{"formula": "scandium trialuminide (Al3Sc)", "sg": "Pm-3m, #221", "case": "L12, (111)[-1-12] shear, remaining stress components relaxed to zero", "xc": "DFT-r2SCAN", "remark": "past the first instability in r2SCAN", "Al–Al distance for the most elongated Al–Al neighbor pair under 21% shear strain [Å]": 3.154, "Al–Al distance for the most elongated Al–Al neighbor pair under 24.5% shear strain [Å]": 3.211, "Al–Al distance for the most elongated Al–Al neighbor pair under 28% shear strain [Å]": 3.270, "Al–Al distance for the most elongated Al–Al neighbor pair under 31.5% shear strain [Å]": 3.331, "Al–Al distance for the most elongated Al–Al neighbor pair under 35% shear strain [Å]": 3.397}